Calculated properties

compound; symmetry; theory; states at the Fermi level [per eV per atom]
V4C3; R-3m; r²SCAN; 0.58